Simulation summary

Calculations on a t-Hf0.5Zr0.5O2 (100) slab in vacuum (P42/nmc, 8 cation layers) (indices based on a 3.6 × 3.6 × 5.2 Å unit cell, layered Hf/Zr ordering, 5 adsorbed H2O per face, 37 Å² surface cell) with r2SCAN+rVV10 (remark: not checked against measurements; it may have no barrier to the lower form; some molecules are loosely bound and turn easily; sensitive to the arrangement of H; only metastable; the k-mesh can miss a band edge) yield a χ (bulk CBM, two-surface average) of 1.20 eV. Calculations on a substrate-free (10-10) slab of 8 cation planes cut from hexagonal La2O3 (space group P-3m1) (indices based on a 3.9 × 3.9 × 6.1 Å unit cell, bare surfaces) with one-shot HSE06 on r2SCAN+rVV10 orbitals and geometries (remark: not checked against measurements; the k-mesh can miss a band edge) yield an electron affinity from the bulk band edge for the surface with the higher vacuum level of 0.95 eV and an electron affinity E_vac − EC (bulk EC, lower of the two faces' vacuum levels) of 0.92 eV.